With AK13, we obtain for Ag<sub>2</sub>MgSiSe<sub>4</sub> (I-4) a hole mass (harmonic mean over directions) of 1.430 m_e.